a single Pd adatom on Au(100) was studied in transition-state theory on PBEsol with r2SCAN+rVV10's prefactor (remark: the same calculation in r2SCAN+rVV10 missed its lab check on barriers), where its surface-diffusion hop rate per path, lowest-barrier direction, 25 °C equals 3.5e-05 s⁻¹, its surface-diffusion hop rate per path, lowest-barrier direction, 100 °C equals 0.088 s⁻¹, its surface-diffusion hop rate per path, lowest-barrier direction, 250 °C equals 680 s⁻¹ and its surface-diffusion hop rate per path, lowest-barrier direction, 400 °C equals 96000 s⁻¹.

Within transition-state theory on rev-vdW-DF2, a single In adatom on θ-TaN(0001), with a full layer of NH in the places of the next N (remark: the same calculation in r2SCAN+rVV10 missed its lab check on barriers; an idealized termination) is found to have a surface-diffusion hop rate per path, lowest-barrier direction, 25 °C of 4.2e+10 s⁻¹ and a surface-diffusion hop rate per path, lowest-barrier direction, 100 °C of 9.2e+10 s⁻¹.

Within transition-state theory on PBEsol, a lone antimony adatom on monolayer MoTe₂ (remark: the same calculation in r2SCAN+rVV10 missed its lab check on barriers; the search for paths was incomplete; the prefactor is assumed, and may be tenfold off) is found to have a surface-diffusion hop rate per path, lowest-barrier direction, 25 °C of 5.9e+09 s⁻¹, a surface-diffusion hop rate per path, lowest-barrier direction, 100 °C of 3e+10 s⁻¹, a surface-diffusion hop rate per path, lowest-barrier direction, 250 °C of 2.1e+11 s⁻¹ and a surface-diffusion hop rate per path, lowest-barrier direction, 400 °C of 6.4e+11 s⁻¹.

Within transition-state theory on PBEsol with r2SCAN+rVV10's prefactor, a single Cu adatom on Ga-substituted Al(111) (Ga in 1/4 of the top layer) (remark: not checked against measurements; the adatom is metastable, as it's lower once it enters or rearranges the surface; the added element's arrangement is assumed) is found to have a surface-diffusion hop rate per path, lowest-barrier direction, 25 °C of 8.1e+10 s⁻¹.